First-principles data

Compound; Case; Method; Remark; IR intensity per cell from the dynamic dipole normal to the surface [km/mol]
(0001) surface of β-Si₃N₄ bearing 6.0 NH₂ and 6.0 NH per square nanometer; band of the antisymmetric N-H stretch of weakly hydrogen-bonded NH2 bonded to Si (3 modes per cell) at the reacting site before the step N-H* + RuCp2 → N-Ru(C5H5)* + CpH, 1.5 nm² cell; r2SCAN+rVV10; not checked against measurements; 11
α-cristobalite SiO2(101) with 4.9 single silanols per nm²; "band of the Si-O stretch of O bonded to Si and Sn (mixed with the Sn-O stretch of O bonded to Si and Sn; one mode per cell) at the reacting site before the step Sn-O-H* + HfCl4 → Sn-O-HfCl3* + HCl (earlier: SnCl4 binds at O-H and loses Cl as HCl, then H2O replaces the grafted group's Cl with OH, releasing HCl (three times)), 1.6 nm² cell"; DFT (PBEsol); not checked against measurements; 300
Si(100)-(2×1), with one OH and one H on each dimer, and every OH on the same side of the row; "band of the bend of OH bonded to Si (mixed with the Si-O stretch of OH bonded to Si; motion of the slab's own bonds; one mode per cell) at the reacting site after the step O-H* + HfCl4 → O-HfCl3* + HCl, 1.2 nm² cell"; r2SCAN+rVV10; "not checked against measurements; the product may have lower forms"; 2.4